DFT results

Task: estimate the r2SCAN+U result for Zn2MnTeO6 (space group C2/c).
Answer: V/N 11.8 Å^3/atom